Simulation summary

Hg2Ge2PAs3 in C2, no. 5, (001) in-plane biaxial strain of +1% / r2SCAN / calculated VBM–CBM gap 0.0 eV
NiSnBiSb in Pm, no. 6 / HSE06 / calculated VBM–CBM gap 0.0 eV